Calculated properties

DFT (r2SCAN) run on Zr2BiS (space group R3m) finished: DOS(E_F) (with SOC) = 0.60 per eV per atom
DFT (r2SCAN) run on Y4RhSnGe4 (space group C2/m) finished: DOS(E_F) (with SOC) = 0.38 per eV per atom